According to HSE06, neutral oxygen in an interstitial position (O_i) in CaAg2Si2 (I4/mmm) (25-atom cell) has a N(E) within ~0.4 eV of E_F of 0.251 states/eV per atom.
According to PBEsol, the (10-10) surface plane of ThPtAl (P-62m) (6.2 Å film) has a γ_surf of 1.7 J m⁻².